Simulation summary

| Crystal | Symmetry | System | Method | Remark | Distance from the Bi atom to its nearest neighbour, Se (charge +5) [Å] | Displacement of the Bi atom from the lattice site (charge +5) [Å] |
|---|---|---|---|---|---|---|
| Zn4SeS3 | P-43m, #215 | substitutional Bi on the S site, chemically ordered alloy | DFT (r2SCAN) | this charge state isn't settled | 2.63 | 1.77 |